{"compound": "Sr2TiZrO6", "space_group": "P4/mmm, tetragonal", "method": "PBE", "remark": "doubtful", "directional harmonic mean hole mass ⟨1/m_h*⟩⁻¹ [m_0]": 1.319}
{"compound": "C", "system": "sheet, +1.5% uniaxial strain in its plane, at right angles to a shortest lattice vector", "method": "r2SCAN", "remark": "doubtful: so small a gap may close between the k-points", "calculated bandgap [eV]": 0.02}
{"compound": "Hg2SeTe", "space_group": "R-3m", "system": "on the lattice of Cd2SeTe", "method": "vdW-DF", "mean density of states in a window of roughly ±0.2 eV centred on E_F [states/eV per atom]": 0.610, "avg. Fermi velocity v_F [10⁵ m/s]": 4.810}
{"compound": "MgMnSe2", "space_group": "P-4m2, tetragonal", "system": "under 1 GPa pressure", "method": "PBE+U", "net magnetic moment μ [μ_B/atom]": 0.00}
{"compound": "YSc2InN4", "space_group": "I4/mmm, tetragonal", "method": "MACE-MPA-0 (machine-learned potential)", "volume [Å^3/atom]": 12.7}
{"compound": "ordered GaSe0.75S0.25", "space_group": "R3m, rhombohedral", "method": "PBE+D3(BJ)", "electron effective mass m* [m_0]": 0.13}
{"compound": "PtNiAu2", "space_group": "P2/m, monoclinic", "system": "at the lattice parameters of PtPdAu2", "method": "PBEsol", "maximum spin magnetic moment on a single atom [μB]": 0.382}
{"compound": "ordered Sn0.2Si0.8C", "space_group": "P3m1, trigonal", "method": "SevenNet-l3i5 (machine-learned potential)", "volume [Å^3/atom]": 11.6}